DFT results

quartz (silica) in P3221, trigonal, osmium on the silicon site (Os_Si), net spin 1 μB at charge +1 and 0 μB at charge 0 / r2SCAN (remark: the spin is unsure; such energies were too low in their lab check) / vertical transition energy for radiative electron capture, initial charge state +1: 2.98 eV / vertical photoionization energy for electron emission from charge state 0: 5.13 eV / vertical photoluminescence energy for hole capture at charge 0: 1.48 eV / vertical excitation energy from the VBM to the defect level, initial charge state +1: 3.63 eV
germanium, pair made of gallium on a lattice site and a germanium vacancy (Ga_Ge–V_Ge), net spin 1 μB at charge -2 and 0 μB at charge -3 / HISS (remark: such values missed their lab check) / vertical transition energy for radiative electron capture, initial charge state -2: 0.09 eV / vertical photoionization energy for electron emission from charge state -3: 0.38 eV / vertical photoluminescence energy for hole capture at charge -3: 0.68 eV / vertical excitation energy from the VBM to the defect level, initial charge state -2: 0.97 eV
monoclinic HfO2 in P21/c, interstitial H next to interstitial N, net spin 0 μB at charge 0 and 1 μB at charge -1 / r2SCAN (remark: one charge is never the lowest (negative U); the host also self-traps holes; such energies were too low in their lab check) / vertical photoluminescence energy for hole capture at charge -1: 0.39 eV
diamond cubic Si in Fd-3m, Mg on Si's site, net spin 1 μB at charge -1 and 0 μB at charge -2 / HISS (remark: such values missed their lab check) / vertical transition energy for radiative electron capture, initial charge state -1: 0.23 eV / vertical photoionization energy for electron emission from charge state -2: 0.62 eV / vertical photoluminescence energy for hole capture at charge -2: 0.80 eV / vertical excitation energy from the VBM to the defect level, initial charge state -1: 1.18 eV
beta-silicon nitride, bismuth on the silicon site (Bi_Si), net spin 0 μB at charge +1 and 1 μB at charge 0 / DD-r2SCAN (remark: one charge is never the lowest (negative U); such values missed their lab check) / vertical transition energy for radiative electron capture, initial charge state +1: 3.34 eV / vertical photoionization energy for electron emission from charge state 0: 5.18 eV / vertical photoluminescence energy for hole capture at charge 0: 1.77 eV / vertical excitation energy from the VBM to the defect level, initial charge state +1: 3.62 eV
4H-silicon carbide, beryllium on the carbon site (Be_C), on the quasi-cubic site of C, net spin 1 μB at charge -1 and 0 μB at charge -2 / DD-r2SCAN (remark: the same atoms are lower as another defect; such values missed their lab check) / vertical transition energy for radiative electron capture, initial charge state -1: 0.67 eV / vertical photoionization energy for electron emission from charge state -2: 1.52 eV / vertical photoluminescence energy for hole capture at charge -2: 1.98 eV / vertical excitation energy from the VBM to the defect level, initial charge state -1: 2.83 eV
beta-Ga2O3 in C2/m, Li on Ga's site, on the Ga site with 6 O neighbours at a mean 2.00 Å, net spin 1 μB at charge -1 and 0 μB at charge -2, in a metastable form at charge -1 / HSE06 (remark: such energies were too low in their lab check) / vertical transition energy for radiative electron capture, initial charge state -1: 1.60 eV / vertical photoionization energy for electron emission from charge state -2: 3.67 eV
InGaZnO4 in P2/m, vanadium (V, which isn't a vacancy) on Ga's site, with its cations ordered, net spin 0 μB at charge +2 and 1 μB at charge +1 / HISS (remark: such values missed their lab check) / vertical transition energy for radiative electron capture, initial charge state +2: 1.11 eV / vertical photoionization energy for electron emission from charge state +1: 3.72 eV / vertical photoluminescence energy for hole capture at charge +1: 0.32 eV / vertical excitation energy from the VBM to the defect level, initial charge state +2: 2.93 eV
gallium nitride, gallium antisite on the nitrogen site (Ga_N), net spin 1 μB at charge +3 and 2 μB at charge +2, in a metastable form at charge +2 / r2SCAN (remark: one charge is never the lowest (negative U); a lower electronic state was found; such energies were too low in their lab check) / vertical transition energy for radiative electron capture, initial charge state +3: 0.58 eV / vertical excitation energy from the VBM to the defect level, initial charge state +3: 1.79 eV
baddeleyite (zirconium dioxide), chromium on the zirconium site (Cr_Zr), net spin 2 μB at charge 0 and 3 μB at charge -1 / HSE06 (remark: such energies were too low in their lab check) / vertical transition energy for radiative electron capture, initial charge state 0: 2.42 eV / vertical photoionization energy for electron emission from charge state -1: 4.84 eV
gallium arsenide, platinum on the gallium site (Pt_Ga), net spin 1 μB at charge 0 and 0 μB at charge -1 / r2SCAN (remark: the spin is unsure; a lower electronic state was found; such energies were too low in their lab check) / vertical transition energy for radiative electron capture, initial charge state 0: 0.23 eV / vertical photoionization energy for electron emission from charge state -1: 0.52 eV / vertical photoluminescence energy for hole capture at charge -1: 0.44 eV / vertical excitation energy from the VBM to the defect level, initial charge state 0: 0.73 eV
cubic indium(III) oxide, lithium on the indium site (Li_In), on the In site with 6 O neighbours at a mean 2.19 Å, net spin 1 μB at charge +1 and 0 μB at charge 0 / DD-r2SCAN (remark: the same atoms are lower as another defect; the host also self-traps holes; such values missed their lab check) / vertical photoluminescence energy for hole capture at charge 0: 0.35 eV / vertical excitation energy from the VBM to the defect level, initial charge state +1: 2.39 eV